Calculated properties

LiGa3As2Se2 (P-4m2, No. 115) by PBEsol -> bulk modulus 50 GPa
intermetallic Sc4AuCu2Zn (R-3m, No. 166) by PET-MAD-S 1.6 (machine-learned potential) -> bulk modulus 84 GPa
Mg6SnSSe6 (R3m, No. 160) by PBEsol -> bulk modulus 65 GPa
Bi2Se2S (R3m, No. 160) by rev-vdW-DF2 -> bulk modulus 36 GPa